Computed values

Crystal & Symmetry & System & Functional & Result \\
\hline
Ta5Nb2W5 & C2/m & - & r²SCAN & C44 87.7 GPa; C55 58.9 GPa; C66 62.9 GPa; C15 1.3 GPa; C25 0.1 GPa; C35 2.9 GPa \\
Na4ThMo4O16 & I4_1/a & - & r²SCAN & E_f -2.47 eV/atom \\
Sc3Au2Al4 & C2/m & - & r²SCAN & bare intraband plasma frequency ħω_p 3.50 eV; smallest eigenvalue of the unscreened plasma frequency tensor 2.92 eV; position of the lowest plasmon resonance 13.47 eV; negative of the ratio of the real to the imaginary part of the permittivity at 633 nm 0.15; fraction of incident sunlight absorbed by an opaque specimen 43 %; T_vis of a 10 nm film 32 % \\
AgAuO2 & P21/c & - & r²SCAN shifted to the HSE06 gap & real part of the refractive index for E ∥ b at 589 nm 2.77; principal refractive index at 589 nm (37° from a) 2.84; index of refraction at 589 nm for light polarized 23° from the c-axis 3.92 \\
Sr7NbSi2N9 & P2_1/m & - & r²SCAN & E(VB) − E(VB−1) 0.17 eV \\
KTl3Cr2O8 & P-3m1 & - & r²SCAN shifted to the HSE06 gap & refractive index at 589 nm (E ⊥ c) 2.26; refractive index along the c axis at 589 nm 2.23 \\
K4LaNp3O12 & C2/m & 237Np Mössbauer spectrum & r²SCAN & site-averaged isomer shift δ_IS (rel. to NpAl2) -52 mm/s \\
YTiMnGe2 & I-4m2 & - & r²SCAN & atomic volume 18.5 Å3/atom \\
Y3Se4 & C2/m & - & r²SCAN+rVV10 & Im ε_inter at ħω = 0.5 eV 2.4; Im ε_inter at ħω = 0.75 eV 2.9; Im ε_inter at ħω = 1 eV 2.7; Im ε_inter at ħω = 1.25 eV 2.6; Im ε_inter at ħω = 1.5 eV 0.99; Im ε_inter at ħω = 2 eV 0.58 \\
C9H6BrClS & P2_1/c & - & HSE & computed direct gap E_g^dir 3.98 eV; computed band gap with SOC 3.95 eV \\
C13H13ClN4O6 & P-1 & - & r²SCAN+rVV10 & electron DOS mass m_de 9.4 m_e; effective density of states in the conduction band at 300 K 7.3e+20 cm^-3; ΔE to next CB 0.00 eV; hole effective mass 9.7 m_e; hole DOS mass m_dh 10 m_e; effective density of states in the valence band at 300 K 8.4e+20 cm^-3 \\
HoMn6Sn6 & P6/mmm & - & r²SCAN & 5d-projected local density of states at the Fermi level per eV per holmium atom 0.56; 3d-projected local density of states at the Fermi level per eV per manganese atom 0.66; 5s-projected local density of states at the Fermi level per eV per tin atom 0.024; 5p-projected local density of states at the Fermi level per eV per tin atom 0.26 \\
Ba2Au3Sn5 & C2/c & tin-119 Mössbauer spectra & r²SCAN & average isomer shift relative to CaSnO3 or SnO2 2.19 mm/s \\
Ca3Ag3Zn & C2/m & - & r²SCAN & mean Bader atomic volume of calcium 16.1 Å³; mean Bader atomic volume of silver 34.7 Å³; mean Bader atomic volume of zinc 22.3 Å³ \\
Li2Ni5O10 & C2/m & - & HSE & computed direct gap E_g^dir 2.42 eV \\
C19H16BrNO & P2_1 & - & r²SCAN+rVV10 & Bader partial charge averaged over C sites 0.07 e; Bader partial charge averaged over H sites 0.09 e; Bader partial charge averaged over O sites -1.22 e; Bader partial charge averaged over N sites -1.35 e; Bader partial charge averaged over Br sites -0.09 e \\
LaO & P6_3/m & - & r²SCAN+rVV10 & principal component of the electric field gradient at the lanthanum site 24.6 ×10²¹ V/m²; lanthanum electric field gradient (EFG) asymmetry parameter 0.35; modulus of the lanthanum nuclear quadrupole coupling e²Qq/h 122 MHz; max. NQR freq. (La) 25.9 MHz; principal component of the electric field gradient at the oxygen site 0.44 ×10²¹ V/m²; oxygen electric field gradient (EFG) asymmetry parameter 0.27 \\
ScHfRuAl & P4mm & - & r²SCAN & principal component of the electric field gradient at the scandium site -0.06 ×10²¹ V/m²; scandium electric field gradient (EFG) asymmetry parameter 0.00; modulus of the scandium nuclear quadrupole coupling e²Qq/h 0.325 MHz; max. NQR freq. (Sc) 0.070 MHz; principal component of the electric field gradient at the hafnium site 5.33 ×10²¹ V/m²; hafnium electric field gradient (EFG) asymmetry parameter 0.00 \\
YbMn2As2 & P-3m1 & - & r²SCAN & 5d-projected local density of states at the Fermi level per eV per ytterbium atom 0.14; 4f-projected local density of states at the Fermi level per eV per ytterbium atom 0.28; 3d-projected local density of states at the Fermi level per eV per manganese atom 0.14; 4s-projected local density of states at the Fermi level per eV per arsenic atom 0.001; 4p-projected local density of states at the Fermi level per eV per arsenic atom 0.030 \\
CaCuAs & P-6m2 & - & r²SCAN & E_f -0.90 eV/atom \\
UAt4 & C2/m & - & r²SCAN+rVV10 & first-neighbor distance r(U–At) 2.99 Å \\
Rh7PtGa4 & P-1 & - & r²SCAN & N(E_F) with SOC 0.70 per eV per atom \\
BaYZn3GaO7 & P6_3mc & - & r²SCAN & C11 205 GPa; C12 110 GPa; C13 90.2 GPa; C33 178 GPa; C44 40.8 GPa \\
CuFeBr4 & I-4 & - & r²SCAN+U+rVV10 & electron DOS mass m_de 8.3 m_e; effective density of states in the conduction band at 300 K 6e+20 cm^-3; gap to the next-higher conduction band in the same spin channel 0.03 eV; hole effective mass 6.3 m_e; hole DOS mass m_dh 8.3 m_e; effective density of states in the valence band at 300 K 6e+20 cm^-3 \\